Computed values

With r2SCAN + Boltzmann transport, we obtain for Mo3B2 [P4/mbm] (remark: this method missed its lab check) an electron-phonon resistivity at 295 K along [100] of 18.9 μΩ cm, an electrical resistivity due to phonon scattering at 295 K, current along c of 27.6 μΩ cm and a direction-averaged phonon-limited resistivity at 295 K of 21.1 μΩ cm.